Computed values

Y₂PtAl₆Si₄ (yttrium platinum aluminum silicide) [R3̄m, No. 166]; DFT-r2SCAN; volume 19.5 Å³ per atom
intermetallic Ca₂Ag₄Zn₃Ga [P4̄m2, No. 115]; DFT-r2SCAN; formation energy -0.21 eV per atom
Sc₃Bi₂Se (scandium bismuth selenide) [C2/m, No. 12]; r2SCAN+rVV10; elastic constant (C44) 56.9 GPa; elastic constant (C55) 57.3 GPa; elastic constant (C66) 42.7 GPa; elastic constant (C15) -18.2 GPa; elastic constant (C25) 18.6 GPa; elastic constant (C35) 0.4 GPa
ordered Ta₀.₅Nb₀.₅Ge₂ [C2/m, No. 12]; DFT-r2SCAN; nearest neighbours (Nb–Ge) 2.76 Å; nearest neighbours (Ta–Ge) 2.77 Å
SrRhPdSi2 [I-4m2]; DFT-r2SCAN; interband ε2 (3 eV) 8.6; interband ε2 (5 eV) 4.6
Heusler Pd₂HfAl [Fm3̄m, No. 225]; DFT-r2SCAN; mean Bader charge (Pd) -1.49 e; mean Bader charge (Hf) 1.77 e; mean Bader charge (Al) 1.20 e
Cs₃HBr₂ [P3̄m1, No. 164]; r2SCAN+rVV10; energy above hull 44 meV/atom; cohesive energy 2.70 eV/atom; density 3.72 g/cm³
intermetallic Pd₇Pt₅ [Cm, No. 8]; DFT-r2SCAN; plasma frequency 5.41 eV; rms Fermi velocity 3.33 ×10⁵ m/s; resistivity times mean free path 6.84 ×10⁻¹⁶ Ω m²; lowest plasma frequency 5.09 eV; highest plasma frequency 5.64 eV; resistivity times mean free path along best axis 6.29 ×10⁻¹⁶ Ω m²